First-principles data

ordered Sn1.5GeSi0.5N4 (space group R3m), ε_[1-100] = +1%, uniaxial | r2SCAN | volume 11.3 Å³/atom
GeHF3 (space group P63), at p = 8 GPa | HSE06+D3 | calculated band gap 8.79 eV
Mo3Cr3Si2 (space group R-3), at p = 7.5 GPa | r2SCAN | density of states within about 0.4 eV of the Fermi level 0.569 states/eV per atom
Al2FeLaO6 (space group P4/mmm) | HSE06 (remark: not the ground state) | largest spin moment on one atom 4.104 μB
CO2 phase I | mBEEF (remark: doubtful: it includes the strain energy of another functional's geometry) | formation energy -1.43 eV/atom
YCoZn4 (space group F-43m) | PBEsol | volume 14.9 Å³/atom
GaCo6Cu5 (space group Cmmm) | vdW-DF-cx | calculated band gap 0.00 eV
AlAsO4 (space group C2221) | LDA | calculated smallest direct gap 4.025 eV
SnPb5Se6 (space group P-3m1) | HSE06 | volume 29.0 Å³/atom
Au3AgPt2Cr2 (space group Fmmm) | r2SCAN | calculated band gap 0.00 eV
COS (space group R3m), -1% biaxial strain in the (10-10) plane | r2SCAN+D3(BJ) | volume 20.5 Å³/atom
Co2Ni2Cu3 (space group Imm2), -1.5% uniaxial strain along [001], other dimensions held | r2SCAN | mean distance to the nearest neighbour 2.406 Å | shortest distance from Cu to its first shell of neighbours 2.391 Å | longest distance from Cu to its first shell of neighbours 2.519 Å